Na4Ca4AsP3 [P-43m] by DFT-HSE06 (remark: doubtful: it includes the strain energy of another functional's geometry) => energy of mixing from NaCaP and NaCaAs in the F-43m structure 1.615 meV/atom